Computed values

LDA gives Nb4PbGaC2 [P-6m2] a D(E) averaged from about 0.2 eV below to about 0.2 eV above E<sub>F</sub> of 0.456 states/eV per atom.

PBEsol gives intermetallic Ru<sub>3</sub>CoNiAl<sub>5</sub> [P4mm, no. 99] a D(E) averaged from about 0.2 eV below to about 0.2 eV above E<sub>F</sub> of 0.568 states/eV per atom, a G<sub>H</sub> of 112.5 GPa, a VRH Young's modulus of 284.5 GPa, a C<sub>11</sub> of 313.9 GPa, a C<sub>12</sub> of 143.7 GPa and a C<sub>13</sub> of 140.0 GPa.

LDA gives Ba<sub>2</sub>CaMgCd<sub>2</sub>N<sub>2</sub>As<sub>2</sub> [Cm, no. 8] a D(E) averaged from about 0.2 eV below to about 0.2 eV above E<sub>F</sub> of 0.051 states/eV per atom.

rMS-RPBEl predicts that intermetallic Mg<sub>4</sub>Pd<sub>3</sub>Zn [R-3m, no. 166] has a D(E) averaged from about 0.2 eV below to about 0.2 eV above E<sub>F</sub> of 0.349 states/eV per atom.

LDA gives Be5Fe [F-43m] (+3% uniaxial strain along [001], other dimensions held) a D(E) averaged from about 0.2 eV below to about 0.2 eV above E<sub>F</sub> of 0.561 states/eV per atom, a spin polarisation of the electronic states near the Fermi level of -44.86 %, a largest local magnetic moment (spin contribution) of 1.094 Bohr magnetons, a magnetocrystalline anisotropy K per atom (K > 0 for an easy axis) of 0.005 meV/atom, a MCA energy density (+ easy axis, − easy plane) of 0.098 MJ/m³ and an element-resolved orbital moment for the most magnetic element of 0.112 Bohr magnetons.

r2SCAN+rVV10 predicts that AgCuSe<sub>6</sub> (silver copper selenide) [C2/m, no. 12] ((100) plane strained biaxially by -2%) has a D(E) averaged from about 0.2 eV below to about 0.2 eV above E<sub>F</sub> of 0.348 states/eV per atom, a strain-induced change in total energy of 3.318 meV/atom and a mean in-plane stress (negative in compression) of -1.032 GPa.

HSE06 predicts that Sc<sub>2</sub>BiSe (scandium bismuth selenide) [Pmmn, no. 59] has a D(E) averaged from about 0.2 eV below to about 0.2 eV above E<sub>F</sub> of 0.344 states/eV per atom, a G<sub>H</sub> of 43.91 GPa, a VRH Young's modulus of 110.3 GPa, a VRH Poisson's ratio of 0.256, a polycrystalline P-wave velocity of 4.473 km s⁻¹ and an aggregate shear-wave velocity V<sub>S</sub> of 2.561 km s⁻¹.

PBEsol predicts that B20 PtAl [P213] has a D(E) averaged from about 0.2 eV below to about 0.2 eV above E<sub>F</sub> of 0.210 states/eV per atom.

AM05 predicts that Ba<sub>2</sub>ZrTaO<sub>6</sub> (barium zirconium tantalum oxide) [Fm-3m, no. 225] has a D(E) averaged from about 0.2 eV below to about 0.2 eV above E<sub>F</sub> of 0.195 states/eV per atom.

PBEsol predicts that Ta2MnS2Se4 [P3m1] has a D(E) averaged from about 0.2 eV below to about 0.2 eV above E<sub>F</sub> of 0.756 states/eV per atom, a spin polarisation of the electronic states near the Fermi level of -16.04 % and a largest local magnetic moment (spin contribution) of 2.880 Bohr magnetons.

PBEsol predicts that intermetallic Ni<sub>2</sub>Fe [P2/m, no. 10] (strained +3.6% in shear between [010] and [001]) has a D(E) averaged from about 0.2 eV below to about 0.2 eV above E<sub>F</sub> of 0.926 states/eV per atom, a spin polarisation of the electronic states near the Fermi level of -63.02 %, a largest local magnetic moment (spin contribution) of 2.593 Bohr magnetons, a strain-induced change in total energy of 3.329 meV/atom and a shearing stress of 2.765 GPa.

LDA predicts that intermetallic Ba<sub>2</sub>IrAuCd<sub>4</sub> [Amm2, no. 38] has a D(E) averaged from about 0.2 eV below to about 0.2 eV above E<sub>F</sub> of 0.493 states/eV per atom.

HSE12s gives CaAg<sub>6</sub>Ge<sub>2</sub> (calcium silver germanide) [P4/mmm, no. 123] ((001) plane strained biaxially by -1%) a D(E) averaged from about 0.2 eV below to about 0.2 eV above E<sub>F</sub> of 0.246 states/eV per atom, a strain-induced change in total energy of 1.070 meV/atom and a mean in-plane stress (negative in compression) of -0.868 GPa.

PBEsol gives Ge2Zn2STe3 [P4/mmm] a D(E) averaged from about 0.2 eV below to about 0.2 eV above E<sub>F</sub> of 0.234 states/eV per atom.

optB88-vdW gives intermetallic Ti<sub>2</sub>Pd<sub>3</sub> [Cmcm, no. 63] a D(E) averaged from about 0.2 eV below to about 0.2 eV above E<sub>F</sub> of 0.850 states/eV per atom.

PBEsol predicts that ordered Mg<sub>0.5</sub>Zn<sub>0.5</sub>In [R-3m, no. 166] (remark: doubtful: the k-mesh, or the interpolation on it, may be too coarse) has a D(E) averaged from about 0.2 eV below to about 0.2 eV above E<sub>F</sub> of 0.325 states/eV per atom.